First-principles data

unsupported (111) nanosheet comprising 6 cationic layers of orthorhombic Pca21-Hf0.5Zr0.5O2, polar axis c, Hf and Zr in alternate planes, 1×2 cell, with 2 × (OH⁻ added on the positive face and H⁺ added on the negative face), doped with 1 Si for Hf per 91 Å² cell, dopants in the outermost cation layer at the polarization's negative face by LDA on r2SCAN+rVV10 geometries (remark: not checked against measurements) → solution energy with α-cristobalite consumed and monoclinic HfO2 released 0.656 eV per Si
unsupported (111) nanosheet comprising 6 cationic layers of orthorhombic Pca21-ZrO2, polar axis c, with 1 × (OH⁻ added on the positive face and H⁺ added on the negative face), doped with 1 Si for Zr per 46 Å² cell, dopants in the outermost cation layer at the polarization's negative face by r2SCAN on r2SCAN+rVV10 geometries (remark: not checked against measurements; includes a lasting rearrangement of the host) → solution energy with α-cristobalite consumed and monoclinic ZrO2 released 0.787 eV per Si